Simulation summary

| formula | space group | method | remark | formation energy from the elements [eV per atom] |
|---|---|---|---|---|
| Au2BrI | P-421m | r2SCAN | doubtful: it includes the strain energy of another functional's geometry | -0.2 |
| monoclinic AuAsS2 | Cm, No. 8 | LDA | doubtful: it includes the strain energy of another functional's geometry | 0.0 |
| orthorhombic Sc2HfRu3Si3 | Amm2, No. 38 | PET-MAD-S 1.6 (machine-learned potential) | - | -1.0 |
| trigonal Ge2As2S5 | P-3m1, No. 164 | LDA | - | -0.3 |